V4CP2N (P-3m1)
functional: LDA+SOC
remark: doubtful: it includes the strain energy of another functional's geometry
formation energy: -0.97 eV/atom

In2Al2PBi3 (P-4m2)
functional: DFT-r2SCAN
formation energy: -0.07 eV/atom